First-principles data

formula, case, method, remark, k_B T² d ln k/dT for the reaction from the adsorbed state at 250 °C [eV], "log10 of the first-order rate constant for reaction of the adsorbed species, in s⁻¹, at 250 °C", "log k_b (base 10, backward reaction, s⁻¹) at 250 °C", log10 of the fraction of impinging molecules that react at 250 °C
"W native oxide, modeled as a-WO₃ with 4.1 OH/nm²", "reaction C4H9S* + H2O → BuSH + OH* at a full inhibitor layer of butanethiol (bound by BuSH + OH* → C4H9S* + H2O; 4.1 per nm²), lateral cell area 1.46 nm², under 10 Pa of gas", transition-state theory on rev-vdW-DF2//r2SCAN+rVV10, "r2SCAN+rVV10 missed its lab check on layers' densities and losses; an approximate top, which may be no true saddle; one patch of a glass that a learned potential made; with estimated vibrations", 1.49, -0.8, -2.7, -12.0